First-principles data

Within r²SCAN, monoclinic TaHfY₂N₄ (P2/m, no. 10) is found to have a number of electrons in occupied 4d states per Y atom of 1.7, a centroid of the occupied Y 4d PDOS (E_F = 0) of -4.14 eV, a number of electrons in occupied 5d states per Hf atom of 2.2, a centroid of the occupied Hf 5d PDOS (E_F = 0) of -4.73 eV, a number of electrons in occupied 5d states per Ta atom of 3.1 and a centroid of the occupied Ta 5d PDOS (E_F = 0) of -4.38 eV.

Within r²SCAN, Ti4SnSb (I4mm) is found to have a number of electrons in occupied 3d states per Ti atom of 3.0, a centroid of the occupied Ti 3d PDOS (E_F = 0) of -1.47 eV, a number of electrons in occupied 5s states per Sn atom of 1.4, a centroid of the occupied Sn 5s PDOS (E_F = 0) of -8.09 eV, a number of electrons in occupied 5p states per Sn atom of 3.3 and a centroid of the occupied Sn 5p PDOS (E_F = 0) of -2.81 eV.